Calculated properties

When ScRuNiSi2 [I-4m2] is calculated with LDA, the computed band gap is 0.00 eV.